| crystal | space group | case | functional | remark | formation enthalpy [eV per atom] |
|---|---|---|---|---|---|
| BaMn2Al2 | I4/mmm | - | MACE-MPA-0 (machine-learned potential) | doubtful: it relaxed to a cell whose proportions differ from the given one's by over 8% | 0.1 |
| ordered Ba$_{0.5}$Sr$_{0.5}$LaNO | R3m, #160 | R3m ordering, 30% unlike pairs | optB88-vdW | doubtful: it includes the strain energy of another functional's geometry | -2.3 |
| Au1 Cs5 O2 Se1 | P4/mmm, #123 | - | DFT-PBEsol | - | -1.1 |
| ordered Y$_2$Si$_{0.5}$Ge$_{0.5}$S | Cmmm, #65 | - | PET-MAD-S 1.6 (machine-learned potential) | - | -1.7 |
| Al1 Cu2 Eu1 | R$\bar{3}$m, #166 | - | DFT-PBEsol | - | -0.3 |
| BaMgF2 | R-3m | - | DFT-PBEsol | - | -2.7 |
| As1 S4 Sc5 | Immm, #71 | - | DFT (LDA) | doubtful: it includes the strain energy of another functional's geometry | -2.0 |
| Bi1 Cs1 Na2 | Pmmn, #59 | - | DFT (LDA) | doubtful: it includes the strain energy of another functional's geometry | -0.4 |
| Au1 Cu1 Rb2 Se2 | C2/m, #12 | - | DFT-r2SCAN | - | -0.9 |
| In1 Pd4 Sc2 Zn1 | C2/m, #12 | C2/m-ordered | DFT-r2SCAN | - | -0.8 |
| Ge1 In1 Mn2 | P4/mmm, #123 | - | DFT-r2SCAN | doubtful: it includes the strain energy of another functional's geometry | 0.2 |
| Be1 Na2 P2 Pb1 | P3m1, #156 | - | N12 | - | -0.2 |